Simulation summary

Q: What does DFT (r2SCAN) give for a neutral Ir-on-Al antisite defect in ordered Ir3In0.5Al0.5 (space group P4/mmm, tetragonal) (supercell of 32 atoms)?
A: The average outward breathing displacement of the defect's nearest neighbours is -0.009 Å and the maximum host-atom displacement is 0.046 Å.

Task: estimate the DFT (r2SCAN) result for a neutral Pd-on-Sc antisite defect (8-fold site) in Sc4PdGa3 (space group P4/mmm, tetragonal) (supercell of 32 atoms).
Answer: average outward breathing displacement of the defect's nearest neighbours -0.188 Å and maximum host-atom displacement 0.222 Å

Q: What does DFT (r2SCAN) give for a neutral O vacancy (site 3 of 8) in MgCd2Zn5O8 (space group Pm) (32-atom cell)?
A: The average outward breathing displacement of the defect's nearest neighbours is -0.151 Å and the maximum host-atom displacement is 0.297 Å.

Q: What does DFT (r2SCAN) give for a neutral missing N atom (5-fold site) in Hf4N5 (space group I4/m, tetragonal) (supercell of 36 atoms)?
A: The average outward breathing displacement of the defect's nearest neighbours is 0.066 Å and the maximum host-atom displacement is 0.141 Å.

Task: estimate the DFT (r2SCAN) result for a neutral missing S atom in Cu2HgSiS2Se2 (space group C2, monoclinic) (supercell of 32 atoms).
Answer: average outward breathing displacement of the defect's nearest neighbours 0.366 Å and maximum host-atom displacement 2.137 Å

Task: estimate the DFT (PBEsol) result for a neutral missing La atom in LaVNiP2 (space group I-4m2, tetragonal) (supercell of 25 atoms).
Answer: average outward breathing displacement of the defect's nearest neighbours 0.007 Å and maximum host-atom displacement 0.102 Å

Q: What does r2SCAN+D3(BJ) give for a neutral missing Se atom (next to 3 Ti) in ordered Hf0.75Ti0.25SSe (space group P-3m1, trigonal) (supercell of 36 atoms)?
A: The average outward breathing displacement of the defect's nearest neighbours is 0.349 Å and the maximum host-atom displacement is 0.376 Å.

Q: What does DFT (r2SCAN) give for a neutral Hf-on-Zr antisite defect in ordered Hf0.5Zr0.5Ta2 (space group F-43m, cubic) (supercell of 24 atoms)?
A: The average outward breathing displacement of the defect's nearest neighbours is -0.022 Å and the maximum host-atom displacement is 0.029 Å.

Task: estimate the DFT (r2SCAN) result for a neutral Al-on-Mg antisite defect (16-fold site) in Mg5Al9 (space group R-3m, rhombohedral) (supercell of 56 atoms).
Answer: average outward breathing displacement of the defect's nearest neighbours -0.023 Å and maximum host-atom displacement 0.057 Å

Task: estimate the DFT (r2SCAN) result for a neutral Ca-on-Al antisite defect in Ca2PtAl3 (space group R-3m, rhombohedral) (supercell of 24 atoms).
Answer: average outward breathing displacement of the defect's nearest neighbours 0.119 Å and maximum host-atom displacement 0.128 Å

Task: estimate the DFT (r2SCAN) result for a neutral Rh-on-S antisite in NaRhS2 (space group R-3m) (28-atom cell).
Answer: average outward breathing displacement of the defect's nearest neighbours 0.036 Å and maximum host-atom displacement 0.107 Å

Q: What does DFT (r2SCAN) give for a neutral Hg-on-Zn antisite defect (site 2 of 3) in Hg3Zn3SeTe5 (space group Pm, monoclinic) (supercell of 24 atoms)?
A: The average outward breathing displacement of the defect's nearest neighbours is 0.163 Å and the maximum host-atom displacement is 0.179 Å.

Q: What does DFT (r2SCAN) give for a neutral missing Pt atom (site 3 of 5) in RhPt12In3 (space group P4/mmm, tetragonal) (supercell of 32 atoms)?
A: The average outward breathing displacement of the defect's nearest neighbours is -0.021 Å and the maximum host-atom displacement is 0.045 Å.

Task: estimate the DFT (r2SCAN) result for a neutral Te-on-Sc antisite (site 2 of 2) in Sc3AsTe2 (space group C2/c) (36-atom cell).
Answer: average outward breathing displacement of the defect's nearest neighbours 0.197 Å and maximum host-atom displacement 0.894 Å

Task: estimate the DFT (r2SCAN) result for a neutral Ti-on-In antisite defect in Ti3In (space group Pm-3m, cubic) (supercell of 32 atoms).
Answer: average outward breathing displacement of the defect's nearest neighbours -0.055 Å and maximum host-atom displacement 0.055 Å

Q: What does DFT (PBEsol) give for a neutral Ir-on-Ca antisite defect in Ca2Ir3ZnGa4 (space group P-4m2, tetragonal) (supercell of 30 atoms)?
A: The average outward breathing displacement of the defect's nearest neighbours is -0.031 Å and the maximum host-atom displacement is 0.189 Å.

Q: What does DFT (r2SCAN) give for a neutral missing Si atom (site 3 of 6) in SnSi6 (space group C2/m, monoclinic) (supercell of 42 atoms)?
A: The average outward breathing displacement of the defect's nearest neighbours is -0.581 Å and the maximum host-atom displacement is 2.186 Å.

Q: What does DFT (PBEsol) give for a neutral missing Ag atom (site 2 of 7) in MgAg14Al (space group Amm2, orthorhombic) (supercell of 32 atoms)?
A: The average outward breathing displacement of the defect's nearest neighbours is -0.032 Å and the maximum host-atom displacement is 0.051 Å.

Task: estimate the r2SCAN+D3(BJ) result for a neutral Nb-on-Te antisite defect in NbTeBr3 (space group P2/c, monoclinic) (supercell of 40 atoms).
Answer: average outward breathing displacement of the defect's nearest neighbours -0.075 Å and maximum host-atom displacement 0.790 Å

Q: What does DFT (r2SCAN) give for a neutral missing Au atom (next to 3 Au and 11 Nb) in Nb13Au3 (space group Amm2, orthorhombic) (supercell of 32 atoms)?
A: The average outward breathing displacement of the defect's nearest neighbours is -0.040 Å and the maximum host-atom displacement is 0.128 Å.

Task: estimate the DFT (r2SCAN) result for a neutral missing Y atom in CaY2Cu6 (space group P6/mmm, hexagonal) (supercell of 27 atoms).
Answer: average outward breathing displacement of the defect's nearest neighbours -0.248 Å and maximum host-atom displacement 0.524 Å

Task: estimate the DFT (PBEsol) result for a neutral Ge vacancy (8-fold site) in HfGe2 (space group Cmcm) (30-atom cell).
Answer: average outward breathing displacement of the defect's nearest neighbours -0.065 Å and maximum host-atom displacement 0.194 Å

Q: What does DFT (r2SCAN) give for a neutral missing Rh atom (site 2 of 4) in Ir3Rh5 (space group Pmm2, orthorhombic) (supercell of 32 atoms)?
A: The average outward breathing displacement of the defect's nearest neighbours is -0.034 Å and the maximum host-atom displacement is 0.048 Å.

Task: estimate the r2SCAN+rVV10 result for a neutral vanadium-on-Mo antisite defect (next to 6 Te) in ordered MoVS2.5Te1.5 (space group P3m1, trigonal) (supercell of 36 atoms).
Answer: average outward breathing displacement of the defect's nearest neighbours -0.028 Å and maximum host-atom displacement 0.032 Å